DFT results

rev-vdW-DF2//r2SCAN+rVV10 predicts that the reaction 1/2 N2(g) → N(surface) on TiSi$_2$(C54)(001), rearranged from the bare surface, at 3.8 adsorbed N per nm² (1.57 nm² slab cell) (remark: not checked against measurements; a rebuilt layer, which a real surface needn't reach) has an average reaction energy from zero to this coverage of -1.55 eV and an average ΔE of reaction over the coverage range from 0.6 per nm² to the present coverage of -1.56 eV.

r2SCAN+rVV10//rev-vdW-DF2 predicts that N$_2$H$_4$* → 2 NH$_2$* on NH-precovered Rh(211) (9.4 NH/nm²) (slab cell with a surface area of 1.07 nm²) (remark: the same calculation in rev-vdW-DF2 missed its lab check on clean surfaces' barriers; the barrier may be too high, as the path starts above the reactants' lowest state; the layer rearranges into a higher form than its reference, and a lower one may exist; any barrier to entering the layer is left out; the slab's lower magnetic state isn't used) has a transition-state energy referenced to the vapour-phase reactant of 0.04 eV.

harmonic transition-state theory on rev-vdW-DF2 predicts that the reaction CH3OH* → CH3O* + H* on Ir(111) precovered with 7.8 Cl per nm² (1.03 nm² cell) (remark: this method missed its lab check on clean surfaces' barriers; the layer rearranges into a higher form than its reference, and a lower one may exist; the search may have missed a lower arrangement of the layer) has a log₁₀ of the forward rate constant k$_f$ (s⁻¹) at 200 °C of -0.6, a log₁₀ of the forward rate constant k$_f$ (s⁻¹) at 300 °C of 1.8, a log₁₀ of the forward rate constant k$_f$ (s⁻¹) at 400 °C of 3.4, a 300 °C reverse rate constant per site at unit coverages, log10(k/s⁻¹) of 9.4 and a log10 of the reactive sticking coefficient at 300 °C, neglecting site blocking by the layer of -10.8.

DD-PBE0 on HSE06 geometries gives C on O's site next to Cl on O's site in monoclinic ZrO2 (space group P21/c) (charge 0, spin 1/2, on the O site with 4 Zr at a mean 2.21 Å and the O site with 3 Zr at a mean 2.09 Å, about C1 symmetry, nucleus: Zr with 6 O at 2.07 to 2.36 Å and 1 C at 2.21 Å, 2.21 Å from the atom with the most spin) (remark: this charge is never the stable one) a ⁹¹Zr quadrupole coupling constant C$_Q$ of -27.9 MHz and a spin-up minus spin-down electron count in the atom's Voronoi cell of 0.092 electrons.

DD-PBE0 on HSE06 geometries predicts that the Be–Ti complex (Be$_{\mathrm{Si}}$–Ti$_{\mathrm{Si}}$) in 4H-silicon carbide (4H polytype, charge -1, spin 1/2, on the hexagonal site of Si and the quasi-cubic site of Si, about C1 symmetry, nucleus: Si with 4 C at 1.86 to 1.90 Å, 1.86 Å from the atom with the most spin, the highest in isotropic coupling's size of 3 such) (remark: the isotropic part lacks core polarization) has a ²⁹Si isotropic hf coupling (A$_{xx}$ + A$_{yy}$ + A$_{zz}$)/3 of 24.3 MHz and a ²⁹Si anisotropic hyperfine parameter b (with A∥ = a + 2b) of -0.88 MHz.

r2SCAN on r2SCAN+rVV10 geometries gives a C atom (bonded to 2 H and 2 C; one of 2 alike) of intact adsorbed Mg(EtCp)2 on hydroxylated α-Al$_2$O$_3$(0001) slab carrying 15.3 bridging OH groups per square nanometer of surface (at a coverage of 0.73/nm²) (remark: partly dissociated, with a bond stretched by over 18%) an initial-state Bader charge of C (no core hole) of 0.08 e, a Bader charge on core-ionised C, counting the hole's positive charge of -1.08 e, a gain in QTAIM electron population of the adsorbate due to the core hole (exaggerates the charge transfer) of 0.07 and a range (max − min) of C 1s shifts over like atoms in the initial-state approximation of 0.12 eV.

PBEsol on r2SCAN+rVV10 geometries predicts that a free-standing (011) film of 5 cation layers cut from polar orthorhombic (Pmn21) HfO2 (indexed on a 3.4 × 5.1 × 3.8 Å cell, with 2 × (O replaced by 2 F) on each face per 43 Å² cell, faces named by its polarization as cut) (remark: not checked against measurements; the film left that phase as it relaxed, and what it became depends on the search; rough, as the bare film leaves this phase) has an E(products) − E(reactants) per O replaced by 2 F when the clean slab reacts with HF and liberates H$_2$O of -1.674 eV.

GGA-PBEsol predicts that the band of the rock of CH2 bonded to C and N (mixed with the rock of CH3 bonded to C; the 3rd highest in wavenumber of 3 such; 3 modes per cell) at the reacting site after the step O-H* + Hf(NEt2)4 → O-Hf(NEt2)3* + HNEt2 on OH-terminated α-cristobalite SiO$_2$(101) with 4.9 single Si-OH groups per nm² (1.6 nm² per periodic cell) (remark: not checked against measurements; the product may have lower forms; rough, from few k-points) has an I$_{IR}$ per cell (in-plane, x + y) of 20 km/mol.

r²SCAN predicts that a Zn atom (neighbours O at 1.87, 1.94 and 1.96 Å; nearest metal Zn at 2.85 Å; 2.32 Å from the defect) at interstitial H (charge +1; as a hydroxyl; nearest metals Zn at 2.3 Å, Zn at 2.3 Å, Ga at 2.4 Å, Zn at 2.5 Å and Ga at 3.0 Å) in Ga-Zn-O in the amorphous phase (Ga:Zn at. ratio 1:1) (remark: not checked against measurements; a learned potential made the glass; without the cell's charged background, about 0.2 eV higher per unit of positive charge; with the core hole its sign may differ) has a Zn 1s BE shift (initial state only) vs. mean Zn BE of the defect-free film of 1.09 eV and an initial-state Zn 1s core-level shift (CLS) from the same atom's binding energy in the pristine structure of 0.71 eV.

DD-RSH-CAM predicts that Ir on Ti's site in cubic SrTiO3 (space group Pm-3m) (remark: a charge may not be stable) has a spectral width of the emission at T = 300 K (e⁻ capture, initial q = +1) of 0.67 eV.

PBEsol (partly with r2SCAN force constants) + T-matrix and Boltzmann transport predicts that a C interstitial (C$_{\mathrm{i}}$) in monoclinic gallium oxide (defects of charge +4 at 1×10²⁰ cm⁻³, no scattering by free electrons or holes, mean over crystal directions) (remark: the same calculation in r2SCAN missed its lab check on dopants that give free carriers; the defect's scattering is probably a little low; rough, as a distortion around the defect is nearly unstable) has a κ$_{lat}$ at 300 K with boundary scattering (L = 20 nm) of 3.99 W/(m·K), a κ$_{lat}$ at 300 K with boundary scattering (L = 100 nm) of 5.40 W/(m·K) and a κ$_{lat}$ at 300 K with boundary scattering (L = 1000 nm) of 7.10 W/(m·K).

ωB97M-V/SMD//B3LYP-D4 predicts that the aqueous cleavage of the Sn-O bond of Sn(OH)3-OSn(OH)3 (a cluster model of SnO2) by F⁻ (6 further explicit waters, etchant at 1 mol/L, a path on which the metal first binds the new group) (remark: this method missed its lab check; rough, as its top isn't a saddle; the metal has fewer neighbors than in many solids, so may react far more easily than its film; the metal may hold too few waters; ωB97M-V's barriers on metals are below measured ones; forms with a further bridge, which can be much lower, were left out) has a ΔG‡ component at 25 °C from the electronic energy in vacuum of 101.9 kJ/mol, an implicit-solvent correction to the activation free energy at 25 °C of -45.2 kJ/mol, a ZPE part of the Gibbs barrier (25 °C) of -6.6 kJ/mol, a finite-temperature enthalpy correction to the Gibbs free energy barrier (without ZPVE) at 25 °C of 2.1 kJ/mol and an entropy term (-TΔS) of the free energy barrier at 25 °C of -6.2 kJ/mol.

HSE06 predicts that an In dangling bond (backed by two P and one O) near the interface of Al2O3 on In-terminated InP(001) (0.4 Å into the InP from interface 2, the lower cation-terminated (001) face of InP against Al2O3, total charge 0, reaction: In• + HCl → In-Cl + H) (remark: one path at one site in one model; the dangling bond's spin starts on another atom; may include a change elsewhere in the stack; not checked against measurements) has a ΔE$_{rxn}$ (separated reactants → separated products) of 0.88 eV.

rev-vdW-DF2 gives the reaction Ni(CH2CHCH2)(Cp)* → Ni(cyclo[CCHCHCHCH])(CH2CHCH2)* + H* on Ni-terminated δ-Ni2Si(100) (axes b < a < c) precovered with 7.6 H per nm² (1.05 nm² cell) (remark: the layer rearranges into a higher form than its reference, and a lower one may exist; DFT didn't follow the whole path) a r(C···H) of the scissile bond in the transition structure of 1.87 Å, a ν$_{imag}$ of the transition state (magnitude, slab frozen) of 556 cm^-1, a q$_{Bader}$(ads) at the TS of -0.55 e and a zero-point vibrational energy correction to the forward reaction barrier of -0.16 eV.

HSE06 gives Ir at the Ga position (Ir$_{\mathrm{Ga}}$) in hexagonal gallium nitride (spin-1/2 center with charge +1, near-Cs symmetry) a total net spin on gallium atoms of 0.06 electrons, a total net spin on iridium atoms of 0.57 electrons and a total net spin on nitrogen atoms of 0.37 electrons.

HISS predicts that a threefold-coordinated Si atom with one dangling bond and three Si neighbours, near the interface between Al$_2$O$_3$ and Si(001) (0.5 Å into the Si from interface 2, the lower (001) face of Si against Al2O3, total charge 0, reaction: among the atoms of Si• + HCl, a step that breaks O-H) (remark: one path at one site in one model; an end point may not be fully relaxed; the path dips below its end; not checked against measurements) has an E$_{FS}$ − E(DB⁰) − E(HCl, gas) of 0.46 eV.

harmonic transition-state theory on rev-vdW-DF2 gives the reaction Rh(CO)* → Rh* + CO* on Si-terminated MnP-type RhSi(011) (axes b < a < c) precovered with 15.2 Si per nm² (slab cell with a surface area of 1.58 nm²) (remark: this method missed its lab check on clean surfaces' barriers; the surface itself rearranges) a log₁₀ of the forward rate constant k$_f$ (s⁻¹) at 200 °C of 0.7, a log₁₀ of the forward rate constant k$_f$ (s⁻¹) at 300 °C of 2.7 and a log₁₀ of the forward rate constant k$_f$ (s⁻¹) at 400 °C of 4.1.

DD-r2SCAN gives B on Ge's site in alpha-quartz GeO2 (space group P3121) (net spin 2 μB at charge +1 and 1 μB at charge 0, in a metastable form at charge +1) (remark: the same atoms are lower as another defect; such values missed their lab check) a vertical optical emission energy, conduction band to defect, charge +1 before capture of 4.56 eV, a vertical absorption energy for exciting an electron from the defect at charge 0 to the conduction band of 7.66 eV, a vertical transition energy for radiative hole capture, initial charge state 0 of 0.16 eV and a vertical optical ionization energy, hole to the valence band, initial charge state +1 of 3.26 eV.

r²SCAN predicts that Zn on Al's site in IrAl (space group Pm-3m) has a Zn Bader charge of 0.64 e, a μ(Zn) of 0 Bohr magnetons, a relaxation volume ΔV$_{rel}$ of -0.3 Å^3, a minimum Zn-Ir distance of 2.62 Å and a minimum Zn-Al distance of 2.98 Å.

harmonic transition-state theory on rev-vdW-DF2 gives the reaction Al(CH3CH(CH2)CH3)3* → Al(CH3CH(CH2)CH3)2* + CH3CH(CH2)CH3* on Al/Ni-terminated NiAl(110) precovered with 1.2 iPr-amd per nm² (1.64 nm² cell, iPr-amd: N,N'-diisopropylacetamidinate) (remark: this method missed its lab check on clean surfaces' barriers; it may split as it lands; getting through the layer probably has a higher barrier; may be too fast, as any rise to the separated fragments isn't counted) a log₁₀ of the forward rate constant k$_f$ (s⁻¹) at 200 °C of 6.6, a log₁₀ of the forward rate constant k$_f$ (s⁻¹) at 300 °C of 7.2 and a log₁₀ of the forward rate constant k$_f$ (s⁻¹) at 400 °C of 7.6.

r2SCAN-D4/SMD//B3LYP-D4 gives the aqueous cleavage of the Si-Si bond of SiF2-Si on an edge of a ten-atom cage cut from silicon and capped with H, as on a (100) face (a cluster model of silicon) by acid hydrolysis with H3O⁺ (3 extra explicit H2O, [etchant] = 1 M, associative pathway) (remark: this method missed its lab check; probably too high, as the hydronium must stay beside the bond) a ΔG(separated reactants → reactant complex) at 25 °C of 38.4 kJ/mol, a free energy of intermediate 1 (adduct) at 25 °C with respect to the separated reactants of 71.4 kJ/mol, a Gibbs energy ΔG of the 2nd intermediate (addition complex) relative to the infinitely separated reactants at 25 °C of 84.0 kJ/mol, a ΔG(INT3) vs. separated reactants (bond broken, new group on the center, 25 °C) of 109.6 kJ/mol and a ΔG(separated reactants → product complex) at 25 °C of -46.4 kJ/mol.

rev-vdW-DF2 with HSE06 band edges predicts that Mn at the In position (Mn$_{\mathrm{In}}$) in InAlP$_2$ (space group P-4m2, #115) (Δμ$_i$ = 0 for all elements, relative to the elemental phases) (remark: not checked against measurements) has a defect formation energy at mid-gap of 0.55 eV and a most stable charge state with the Fermi level at midgap of -1 e.

r²SCAN gives Sc at the B position (Sc$_{\mathrm{B}}$) in c-boron nitride a nearest-neighbor Sc-N distance (charge state +1) of 1.87 Å and a Sc displacement from the ideal lattice site, charge state +1 of 0.12 Å.

HSE06 ΔSCF on r2SCAN+rVV10 geometries gives an O atom (bonded to C, and to Ti of the surface) of intact adsorbed EtCOOH on (001)-oriented anatase TiO$_2$ after surface hydroxylation (4.7 × 10¹⁴ terminal OH groups/cm²) (at a coverage of 0.78/nm²) (remark: not checked against measurements; the real surface's full reconstruction is left out) a gas-phase-referenced O 1s CLS (EtCOOH, O bonded to C) of -0.26 eV.